Computed values

Q: What does PBE+D3 give for an Ag(001) slab (#225) (16.2-Å-thick slab)?
A: The density of electronic states g(E) within roughly 0.2 eV on either side of the Fermi level is 0.261 states/eV per atom.

Task: estimate the PBEsol result for a CoRhV2Ge2(100) slab (#31) (5.6-Å-thick slab).
Answer: surface formation energy 2.20 J m-2